Relaxed structures from a DFT study of SiH2CH3 adsorbed on Si-terminated Mo3Si(110) precovered with 3.0 CO per nm²

They can include metastable forms and reference structures, such as a clean host or a free molecule. Learned potentials proposed many of the starting structures, and made any amorphous part.

A slab (C5H5Mo48O4Si25), relaxed in rev-vdW-DF2 with the first 32 atoms held:
87
Lattice="11.9807 0 0 -3.9936 11.2955 0 0 0 22.5" pbc="T T F"
Si 5.99 0 6
Si 9.984 1.412 6
Si 1.997 2.824 6
Si 5.99 4.236 6
Si -1.997 5.648 6
Si 1.997 7.06 6
Si 5.99 8.472 6
Si -1.997 9.884 6
Mo 0.499 0.706 6.865
Mo 3.494 0.706 6.865
Mo -0.499 3.53 6.865
Mo 8.486 3.53 6.865
Mo 4.493 6.354 6.865
Mo 7.488 6.354 6.865
Mo 0.499 9.178 6.865
Mo 3.494 9.178 6.865
Mo 7.987 0.706 7.729
Mo 5.99 2.118 7.729
Mo 3.994 3.53 7.729
Mo 1.997 4.942 7.729
Mo 0 6.354 7.729
Mo -1.997 7.766 7.729
Mo 7.987 9.178 7.729
Mo 5.99 10.589 7.729
Mo 1.498 2.118 8.594
Mo 10.483 2.118 8.594
Mo 6.489 4.942 8.594
Mo 9.485 4.942 8.594
Mo 2.496 7.766 8.594
Mo 5.491 7.766 8.594
Mo -1.498 10.589 8.594
Mo 1.498 10.589 8.594
Si -0.001 0.004 9.425
Si 3.994 1.405 9.43
Si 7.979 2.808 9.427
Si -0.004 4.244 9.425
Si 3.997 5.645 9.426
Si 7.986 7.06 9.437
Si -0.001 8.471 9.432
Si 3.995 9.884 9.423
Mo 9.448 0.622 10.33
Mo 5.432 3.45 10.318
Mo 2.521 3.634 10.311
Mo 1.473 6.255 10.314
Mo -1.446 6.433 10.323
Mo -2.591 9.124 10.314
Mo 6.54 9.254 10.319
Mo 6.566 0.76 10.361
Mo 1.993 0.719 11.144
Mo 0.008 2.14 11.13
Mo 9.976 3.525 11.147
Mo 5.991 6.351 11.147
Mo 3.994 7.753 11.149
Mo 2.002 9.167 11.135
Mo -0.022 10.574 11.134
Mo 7.979 4.933 11.151
Mo 4.387 2.009 12.031
Mo -0.413 7.888 12.038
Mo 4.404 10.436 12.193
Mo 7.582 10.736 12.245
Mo 7.598 2.253 12.258
Mo 0.392 4.825 12.265
Mo 3.598 5.062 12.261
Mo 8.405 7.634 12.278
Si 5.915 0.021 12.712
Si 9.986 1.371 12.674
Si 2.053 2.903 12.675
Si 5.96 4.176 12.679
Si -1.973 5.689 12.668
Si 1.928 6.99 12.672
Si 6.043 8.533 12.67
Si -2.045 9.796 12.671
H 7.39 2.332 14.028
H 4.553 10.383 13.99
Si 7.717 0.597 14.147
C 0.37 4.91 14.287
C 3.615 4.982 14.284
C 8.532 7.644 14.297
C 7.504 10.722 14.26
O 0.351 4.927 15.443
O 3.633 4.964 15.44
O 7.455 10.728 15.418
O 8.573 7.636 15.453
C 7.809 0.598 16.011
H 8.843 0.801 16.328
H 7.152 1.375 16.426
H 3.517 10.912 16.403

A slab (C5H5Mo48O4Si25), relaxed in rev-vdW-DF2 with the first 32 atoms held:
87
Lattice="11.9807 0 0 -3.9936 11.2955 0 0 0 22.5" pbc="T T F"
Si 5.99 0 6
Si 9.984 1.412 6
Si 1.997 2.824 6
Si 5.99 4.236 6
Si -1.997 5.648 6
Si 1.997 7.06 6
Si 5.99 8.472 6
Si -1.997 9.884 6
Mo 0.499 0.706 6.865
Mo 3.494 0.706 6.865
Mo -0.499 3.53 6.865
Mo 8.486 3.53 6.865
Mo 4.493 6.354 6.865
Mo 7.488 6.354 6.865
Mo 0.499 9.178 6.865
Mo 3.494 9.178 6.865
Mo 7.987 0.706 7.729
Mo 5.99 2.118 7.729
Mo 3.994 3.53 7.729
Mo 1.997 4.942 7.729
Mo 0 6.354 7.729
Mo -1.997 7.766 7.729
Mo 7.987 9.178 7.729
Mo 5.99 10.589 7.729
Mo 1.498 2.118 8.594
Mo 10.483 2.118 8.594
Mo 6.489 4.942 8.594
Mo 9.485 4.942 8.594
Mo 2.496 7.766 8.594
Mo 5.491 7.766 8.594
Mo -1.498 10.589 8.594
Mo 1.498 10.589 8.594
Si 11.976 0 9.422
Si 4 1.408 9.432
Si 7.992 2.826 9.44
Si 0.002 4.231 9.426
Si 4.002 5.636 9.426
Si 7.986 7.079 9.417
Si -0.001 8.479 9.428
Si 3.989 9.886 9.434
Mo 9.428 0.637 10.322
Mo 6.544 0.779 10.32
Mo 5.454 3.45 10.324
Mo 2.593 3.581 10.313
Mo 1.471 6.242 10.313
Mo -1.463 6.462 10.312
Mo 6.519 9.266 10.334
Mo -2.577 9.121 10.355
Mo 1.99 0.7 11.133
Mo 0.01 2.134 11.15
Mo 9.993 3.554 11.146
Mo 8.002 4.965 11.147
Mo 3.98 7.746 11.127
Mo 1.992 9.158 11.15
Mo 0.008 10.587 11.139
Mo 5.997 6.362 11.151
Mo 0.431 4.856 12.072
Mo -0.414 7.838 12.068
Mo 4.393 1.962 12.24
Mo 8.354 7.622 12.239
Mo 7.581 10.75 12.197
Mo 7.592 2.268 12.252
Mo 3.597 5.073 12.265
Mo 4.397 10.456 12.264
Si 6.044 0.062 12.665
Si 9.941 1.357 12.662
Si 2.042 2.913 12.665
Si 5.95 4.176 12.662
Si -1.938 5.717 12.694
Si 1.948 6.997 12.687
Si 5.976 8.521 12.678
Si -1.936 9.846 12.718
H 8.572 7.53 14.008
H 7.435 10.801 13.992
Si 8.22 9.261 14.14
C 4.359 1.969 14.261
C 7.573 2.291 14.272
C 3.475 5.088 14.283
C 4.51 10.489 14.274
O 4.327 1.95 15.417
O 7.581 2.319 15.429
O 3.432 5.111 15.439
O 4.58 10.495 15.431
C 8.127 9.254 16.003
H 7.097 9.033 16.322
H 8.798 8.489 16.416
H -3.572 10.24 16.398

A slab (C5H5Mo48O4Si25), relaxed in rev-vdW-DF2 with the first 32 atoms held:
87
Lattice="11.9807 0 0 -3.9936 11.2955 0 0 0 22.5" pbc="T T F"
Si 5.99 0 6
Si 9.984 1.412 6
Si 1.997 2.824 6
Si 5.99 4.236 6
Si -1.997 5.648 6
Si 1.997 7.06 6
Si 5.99 8.472 6
Si -1.997 9.884 6
Mo 0.499 0.706 6.865
Mo 3.494 0.706 6.865
Mo -0.499 3.53 6.865
Mo 8.486 3.53 6.865
Mo 4.493 6.354 6.865
Mo 7.488 6.354 6.865
Mo 0.499 9.178 6.865
Mo 3.494 9.178 6.865
Mo 7.987 0.706 7.729
Mo 5.99 2.118 7.729
Mo 3.994 3.53 7.729
Mo 1.997 4.942 7.729
Mo 0 6.354 7.729
Mo -1.997 7.766 7.729
Mo 7.987 9.178 7.729
Mo 5.99 10.589 7.729
Mo 1.498 2.118 8.594
Mo 10.483 2.118 8.594
Mo 6.489 4.942 8.594
Mo 9.485 4.942 8.594
Mo 2.496 7.766 8.594
Mo 5.491 7.766 8.594
Mo -1.498 10.589 8.594
Mo 1.498 10.589 8.594
Si 3.996 1.412 9.43
Si 7.988 2.813 9.421
Si 0.004 4.235 9.43
Si 3.997 5.649 9.424
Si 7.983 7.058 9.425
Si -0.005 8.473 9.432
Si 3.988 9.889 9.418
Si 7.985 11.293 9.43
Mo 9.439 0.633 10.339
Mo 5.47 3.424 10.315
Mo 2.555 3.61 10.323
Mo 1.412 6.298 10.314
Mo -1.411 6.409 10.315
Mo -2.556 9.098 10.323
Mo 6.51 9.285 10.318
Mo 6.534 0.776 10.357
Mo 1.994 0.704 11.144
Mo 0.009 2.121 11.14
Mo 7.997 4.942 11.143
Mo 5.991 6.352 11.135
Mo 3.982 7.761 11.14
Mo 1.993 9.183 11.145
Mo -0.015 10.585 11.142
Mo 9.987 3.523 11.15
Mo 3.583 5.071 12.031
Mo 8.397 7.638 12.031
Mo 7.609 2.275 12.217
Mo 4.391 10.43 12.189
Mo 4.388 2.015 12.271
Mo 0.422 4.805 12.266
Mo -0.424 7.904 12.265
Mo 7.58 10.698 12.286
Si 5.95 0.039 12.72
Si 9.997 1.356 12.696
Si 2.027 2.866 12.676
Si 5.929 4.175 12.667
Si -1.95 5.73 12.671
Si 1.947 6.978 12.672
Si 6.05 8.528 12.668
Si -2.038 9.839 12.68
H 7.414 2.375 13.991
H 4.557 10.355 13.977
Si 7.869 0.662 14.123
C 4.436 2.192 14.28
C 0.501 4.813 14.288
C -0.509 7.897 14.287
C 7.503 10.545 14.296
O 4.481 2.252 15.437
O 0.517 4.801 15.445
O -0.526 7.908 15.444
O 7.446 10.494 15.452
C 7.916 0.671 15.988
H 8.92 0.957 16.335
H 7.187 1.395 16.379
H 3.689 10.966 16.376

A slab (C5H5Mo48O4Si25), relaxed in rev-vdW-DF2 with the first 32 atoms held:
87
Lattice="11.9807 0 0 -3.9936 11.2955 0 0 0 22.5" pbc="T T F"
Si 5.99 0 6
Si 9.984 1.412 6
Si 1.997 2.824 6
Si 5.99 4.236 6
Si -1.997 5.648 6
Si 1.997 7.06 6
Si 5.99 8.472 6
Si -1.997 9.884 6
Mo 0.499 0.706 6.865
Mo 3.494 0.706 6.865
Mo -0.499 3.53 6.865
Mo 8.486 3.53 6.865
Mo 4.493 6.354 6.865
Mo 7.488 6.354 6.865
Mo 0.499 9.178 6.865
Mo 3.494 9.178 6.865
Mo 7.987 0.706 7.729
Mo 5.99 2.118 7.729
Mo 3.994 3.53 7.729
Mo 1.997 4.942 7.729
Mo 0 6.354 7.729
Mo -1.997 7.766 7.729
Mo 7.987 9.178 7.729
Mo 5.99 10.589 7.729
Mo 1.498 2.118 8.594
Mo 10.483 2.118 8.594
Mo 6.489 4.942 8.594
Mo 9.485 4.942 8.594
Mo 2.496 7.766 8.594
Mo 5.491 7.766 8.594
Mo -1.498 10.589 8.594
Mo 1.498 10.589 8.594
Si 3.996 1.412 9.43
Si 7.987 2.813 9.421
Si 0.005 4.235 9.429
Si 3.996 5.649 9.424
Si 7.983 7.058 9.425
Si -0.005 8.472 9.432
Si 3.987 9.889 9.418
Si 7.985 11.292 9.429
Mo 9.439 0.633 10.338
Mo 5.469 3.425 10.314
Mo 2.555 3.61 10.323
Mo 1.412 6.297 10.314
Mo -1.411 6.409 10.315
Mo -2.556 9.098 10.323
Mo 6.51 9.284 10.318
Mo 6.535 0.776 10.358
Mo 1.994 0.704 11.144
Mo 0.009 2.121 11.138
Mo 9.987 3.523 11.149
Mo 7.996 4.942 11.144
Mo 5.99 6.352 11.136
Mo 3.982 7.76 11.14
Mo 1.993 9.183 11.145
Mo -0.015 10.585 11.142
Mo 3.582 5.072 12.032
Mo 8.397 7.637 12.031
Mo 7.609 2.274 12.221
Mo 4.391 10.43 12.188
Mo 4.386 2.016 12.27
Mo 0.422 4.805 12.266
Mo -0.425 7.904 12.265
Mo 7.58 10.699 12.286
Si 5.947 0.037 12.722
Si 9.997 1.356 12.695
Si 2.025 2.866 12.676
Si 5.928 4.175 12.667
Si -1.95 5.729 12.672
Si 1.947 6.978 12.672
Si 6.051 8.528 12.668
Si -2.038 9.838 12.68
H 7.411 2.373 13.994
H 4.554 10.355 13.976
Si 7.855 0.657 14.125
C 4.434 2.194 14.279
C 0.508 4.817 14.288
C -0.518 7.897 14.287
C 7.506 10.545 14.295
O 4.478 2.255 15.436
O 0.529 4.807 15.444
O -0.542 7.909 15.443
O 7.451 10.493 15.452
C 7.914 0.658 15.99
H 8.93 0.903 16.333
H 7.213 1.404 16.389
H 3.654 10.959 16.373

A slab (C5H5Mo48O4Si25), relaxed in rev-vdW-DF2 with the first 32 atoms held:
87
Lattice="11.9807 0 0 -3.9936 11.2955 0 0 0 22.5" pbc="T T F"
Si 5.99 0 6
Si 9.984 1.412 6
Si 1.997 2.824 6
Si 5.99 4.236 6
Si -1.997 5.648 6
Si 1.997 7.06 6
Si 5.99 8.472 6
Si -1.997 9.884 6
Mo 0.499 0.706 6.865
Mo 3.494 0.706 6.865
Mo -0.499 3.53 6.865
Mo 8.486 3.53 6.865
Mo 4.493 6.354 6.865
Mo 7.488 6.354 6.865
Mo 0.499 9.178 6.865
Mo 3.494 9.178 6.865
Mo 7.987 0.706 7.729
Mo 5.99 2.118 7.729
Mo 3.994 3.53 7.729
Mo 1.997 4.942 7.729
Mo 0 6.354 7.729
Mo -1.997 7.766 7.729
Mo 7.987 9.178 7.729
Mo 5.99 10.589 7.729
Mo 1.498 2.118 8.594
Mo 10.483 2.118 8.594
Mo 6.489 4.942 8.594
Mo 9.485 4.942 8.594
Mo 2.496 7.766 8.594
Mo 5.491 7.766 8.594
Mo -1.498 10.589 8.594
Mo 1.498 10.589 8.594
Si 3.998 1.403 9.425
Si 7.979 2.812 9.429
Si 0.002 4.229 9.424
Si 3.993 5.642 9.432
Si 7.978 7.059 9.418
Si -0.002 8.466 9.435
Si 3.986 9.89 9.417
Si 7.984 11.294 9.432
Mo 9.437 0.637 10.336
Mo 5.444 3.452 10.319
Mo 2.592 3.583 10.314
Mo 1.449 6.272 10.321
Mo -1.435 6.44 10.311
Mo -2.558 9.101 10.324
Mo 6.508 9.287 10.315
Mo 6.528 0.778 10.361
Mo 1.993 0.698 11.142
Mo 0.015 2.123 11.141
Mo 9.98 3.527 11.141
Mo 7.989 4.945 11.141
Mo 5.986 6.359 11.145
Mo 3.989 7.761 11.14
Mo 1.993 9.174 11.147
Mo -0.022 10.566 11.143
Mo 0.418 4.821 12.035
Mo 8.395 7.644 12.028
Mo 4.386 1.985 12.237
Mo 7.599 2.275 12.228
Mo 4.395 10.433 12.192
Mo 3.577 5.083 12.268
Mo -0.427 7.873 12.3
Mo 7.586 10.704 12.278
Si 5.95 0.022 12.716
Si 9.991 1.356 12.687
Si 2.035 2.909 12.672
Si 5.938 4.171 12.665
Si -1.945 5.715 12.663
Si 1.951 7.019 12.674
Si 6.05 8.534 12.67
Si -2.033 9.826 12.687
H 7.4 2.352 14.003
H 4.551 10.342 13.98
Si 7.85 0.644 14.13
C 4.422 2.044 14.25
C 3.439 5.104 14.287
C -0.531 7.739 14.318
C 7.526 10.557 14.29
O 4.454 2.056 15.409
O 3.394 5.129 15.443
O 7.476 10.509 15.447
O -0.569 7.69 15.473
C 7.908 0.646 15.995
H 8.936 0.844 16.335
H 7.244 1.423 16.397
H 3.603 10.961 16.381

A slab (C4Mo48O4Si24), relaxed in rev-vdW-DF2 with the first 32 atoms held:
80
Lattice="11.9807 0 0 -3.9936 11.2955 0 0 0 22.5" pbc="T T F"
Si 5.99 0 6
Si 9.984 1.412 6
Si 1.997 2.824 6
Si 5.99 4.236 6
Si -1.997 5.648 6
Si 1.997 7.06 6
Si 5.99 8.472 6
Si -1.997 9.884 6
Mo 0.499 0.706 6.865
Mo 3.494 0.706 6.865
Mo -0.499 3.53 6.865
Mo 8.486 3.53 6.865
Mo 4.493 6.354 6.865
Mo 7.488 6.354 6.865
Mo 0.499 9.178 6.865
Mo 3.494 9.178 6.865
Mo 7.987 0.706 7.729
Mo 5.99 2.118 7.729
Mo 3.994 3.53 7.729
Mo 1.997 4.942 7.729
Mo 0 6.354 7.729
Mo -1.997 7.766 7.729
Mo 7.987 9.178 7.729
Mo 5.99 10.589 7.729
Mo 1.498 2.118 8.594
Mo 10.483 2.118 8.594
Mo 6.489 4.942 8.594
Mo 9.485 4.942 8.594
Mo 2.496 7.766 8.594
Mo 5.491 7.766 8.594
Mo -1.498 10.589 8.594
Mo 1.498 10.589 8.594
Si 3.986 1.417 9.431
Si 7.996 2.829 9.429
Si 0.002 4.23 9.437
Si 3.993 5.658 9.427
Si 7.988 7.05 9.427
Si -0.002 8.478 9.437
Si 3.985 9.878 9.429
Si -3.986 11.291 9.431
Mo 9.451 0.602 10.317
Mo 6.522 0.81 10.317
Mo 5.425 3.446 10.308
Mo 2.543 3.612 10.326
Mo 1.413 6.3 10.313
Mo -1.413 6.408 10.312
Mo -2.543 9.095 10.326
Mo 6.555 9.262 10.308
Mo 7.99 4.932 11.148
Mo 5.99 6.354 11.137
Mo 3.991 7.775 11.148
Mo 1.997 0.706 11.158
Mo -0.005 2.102 11.152
Mo 9.986 3.513 11.157
Mo 1.994 9.195 11.158
Mo 0.005 10.606 11.153
Mo 3.574 5.064 12.032
Mo 8.407 7.644 12.032
Mo 7.554 2.199 12.071
Mo 4.426 10.508 12.07
Mo 4.402 2.015 12.291
Mo 0.424 4.808 12.266
Mo -0.424 7.9 12.265
Mo 7.577 10.693 12.291
Si 6.039 0.067 12.69
Si 9.935 1.346 12.689
Si 2.028 2.866 12.681
Si 5.936 4.16 12.659
Si -1.949 5.726 12.667
Si 1.949 6.982 12.668
Si 6.045 8.547 12.659
Si -2.03 9.842 12.681
C 4.492 2.123 14.313
C 0.505 4.809 14.29
C -0.509 7.902 14.289
C 7.478 10.592 14.313
O 0.526 4.798 15.445
O -0.531 7.914 15.445
O 4.528 2.162 15.467
O 7.435 10.556 15.467
